r2SCAN+rVV10 run on isolated slab with 3 metal-atom layers built from bulk ferroelectric Pca21 HfO2 in the (111) orientation, polar axis [001], H2O-covered surfaces (4 H2O/45 Å² each) (remark: not checked against measurements; includes the effect of the field from its faces' net charge) finished: surface excess stress per side of the slab, parallel to the 7.11 Å cell axis (negative if compressive) = -0.65 N/m, excess stress per surface transverse to the 7.11 Å cell edge (positive values tensile) = -0.31 N/m, abs. excess shear stress (per face, along the 7.11 Å cell axis) = 0.40 N/m